At the r²SCAN level, P replacing Se in Mg1 Se8 Zn7 (space group F-43m) (ordered alloy, 16e Wyckoff site, mixed Zn3Mg1 coordination shell, average bond length 2.47 Å) shows a nearest-neighbour P–Zn distance, charge state 0 of 2.31 angstrom and a distance of the P atom from the lattice site, charge 0 of 0.14 angstrom.